Simulation summary

With vdW-DF2, we obtain for Mo(C6H6)2 adsorbed on bare θ-TaN(0001), ending in Ta (coverage 1.12 per nm², intact) (remark: partly dissociated, with a bond stretched by over 18%; the surface is metastable, as it has a lower form) a shortest bond from adsorbate Mo to surface Ta of 2.67 Å.